Computed values

crystal & system & method & remark & atomic s spin population ρ$_{s}$ in the PAW sphere [electrons] & on-site p spin magnetisation within the PAW radius [electrons] \\
\hline
underdense amorphous InGaZnO$_{4}$ of density 5.24 g/cm³ & O atom (neighbours Zn at 1.94 Å (which has 4 O), In at 2.09 Å (5 O), Zn at 2.10 Å (4 O), In at 2.23 Å (5 O); 2.66 Å from the defect) at interstitial H (charge 0; as H on metal; nearest metals Zn at 1.8 Å, Ga at 3.1 Å, Zn at 3.2 Å, In at 3.2 Å and In at 3.3 Å) & HSE06 on r2SCAN geometries & a learned potential made the glass; this form is never the stable one in HSE06 & 0.002 & 0.043 \\